Computed values

orthorhombic LaSc₂Ge₄ (Immm) / r2SCAN / lightness in the CIE L*a*b* color space 72 / color coordinate a* 4 / CIELAB b* -2 / C* (CIELAB color) 5
tetragonal Ti₄Mn₃Cu (P4/mmm) / r2SCAN / lightness in the CIE L*a*b* color space 78 / color coordinate a* -1 / CIELAB b* 1 / C* (CIELAB color) 1